Computed values

Formula & Symmetry & Case & Theory & q$_{Bader}$(V) [e] & Magnetic moment on the V atom [Bohr magnetons] & Relaxation volume [Å^3] & Shortest vanadium-boron distance [Å] \\
\hline
NbB2 & P6/mmm & added V atom, having taken the site of one B, which it pushed off & r2SCAN meta-GGA & 0.64 & 0 & 21.4 & 1.97 \\